Simulation summary

At the LDA level, Sn2Se3 (Pnma) shows a theoretical lowest direct bandgap of 0.471 eV. At the mBEEF level, a film with its surfaces parallel to the (001) planes of Co2Pt (thickness ~11 Å, Fe replacing the outermost Co atoms) shows a WF of 5.07 eV. At the r²SCAN level, Lu4C3 (I-43d) shows an electron effective mass of 0.19 m_0. According to r²SCAN, the (001) CaLaSi2 surface (Cmcm) (13.1 Å slab) has a specific surface energy of 0.98 J/m2. According to r²SCAN, the (0001) Au6CuSn12 surface (R-3) (7.6 Å slab) has a WF of 4.33 eV. According to r2SCAN+D3(BJ), a neutral Ti vacancy (site 1 of 2) in TaTi2Sn2Se10 (P3m1) (45-atom cell) has an avg. 1NN radial relaxation around the defect (+ outward, − inward) of -0.181 angstrom and a maximum host-atom displacement of 0.735 angstrom. According to vdW-DF2, the (010) surface of PrRuSi2 (P21/m) (4.1 Å film) (remark: doubtful: it includes the strain energy of another functional's geometry) has a specific surface energy of 0.87 J/m2. At the GGA-PBEsol level, Mn3Co2Ge3 (P63/mcm) shows an E_form of -0.15 eV/atom.